First-principles data

Formula	Case	Theory	Remark	Result
complexation equilibrium [Zn(H$_{2}$O)$_{6}$]²⁺ + C$_{6}$H$_{4}$NO$_{2}$⁻ ⇌ [Zn(C$_{6}$H$_{4}$NO$_{2}$)(H$_{2}$O)$_{4}$]⁺ + 2 H$_{2}$O in water	ligand, in any protonation state: picolinate	LC-ωPBE-D3(BJ)/SMD//B3LYP-D4 with no outer waters	the same calculation in ωB97M-V/SMD missed its lab check; the method's mean absolute error on like measurements is 8.8 log units	log10 of the association constant at 25 °C 13.1
fcc Cu	ruthenium-vacancy complex (Ru$_{Cu}$–V$_{Cu}$), in the lowest form on its migration path	RPBE	a rival form or path lies close; the same calculation in PBEsol missed its lab check	defect relaxation volume -1.5 Å^3
clean Mo(110) surface	Cl atom (in Cl3Ta; bonded to Ta) of reacted TaCl5 (split into Cl3Ta (on Mo) and 2 × Cl (on Mo)), coverage 0.89 per nm²	r2SCAN ΔSCF on r2SCAN+rVV10 geometries	not checked against measurements; other products may be lower; a charge-transfer final state, so the main line may lie higher	Cl 2p3/2 binding energy shift relative to the average over inequivalent Cl atoms bonded to Ta in gas-phase TaCl$_{5}$, with the adsorbate-free surface's work function added -2.67 eV; final-state (screening) part of the Cl 2p3/2 shift (relative to Cl bonded to Ta in gaseous TaCl5, the mean over its unlike such atoms, after adding the adsorbate-free surface's work function) -2.05 eV
electron-impact cracking of InCl$_{2}$(OSiH$_{3}$) gas to InCl$_{2}$⁺ + SiH$_{3}$O + 2e⁻	-	B2GP-PLYP-D3(BJ)//ωB97X-D3(BJ)	not checked against measurements	E$_{th}$ (thermochemical, 0 K) 11.86 eV